Calculated properties

- CaAlAg₄ [F4̄3m, cubic]: MACE-MPA-0 (machine-learned potential) K0 59 GPa
- CdZn₂Te₃ [Cmc2₁, orthorhombic]: PBEsol K0 46 GPa
- GaAsSSe₃ [P1, triclinic]: PBEsol K0 20 GPa
- CsNbS₃ [Amm2, orthorhombic]: r2SCAN (remark: doubtful: it relaxed to a cell whose proportions differ from the given one's by over 8%) K0 20 GPa